Simulation summary

Calculations on MgZnTe2 (space group P3m1) with py-sc-fermi, on r2SCAN's energies with HSE06's band edges yield a log₁₀ of the hole density p (cm⁻³) at 300 K of 11.6.